Computed values

| formula | functional | remark | rate per path of descending the step by exchange (25 °C) [s⁻¹] | rate per path of descending the step by exchange (100 °C) [s⁻¹] | rate per path of descending the step by exchange (250 °C) [s⁻¹] | rate per path of descending the step by exchange (400 °C) [s⁻¹] |
|---|---|---|---|---|---|---|
| a single Sb adatom at a B step (with a triangular microfacet) of Cu(111) | transition-state theory on RPBE with r2SCAN+rVV10's prefactor | the same calculation in r2SCAN+rVV10 missed its lab check on barriers; the prefactor is assumed, and may be tenfold off; only a scale, as the barrier is under 3 kT | 7.7e+11 | 8.9e+11 | 1.1e+12 | 1.2e+12 |